First-principles data

Compound  Case  Functional  Remark  Distance from the Gd atom to its nearest neighbour, O (charge +2) [Å]  Displacement of the Gd atom from the lattice site (charge +2) [Å]
trigonal yttrium oxyfluoride  Gd-for-Y substitution  r²SCAN  this charge state isn't settled  2.21  0.08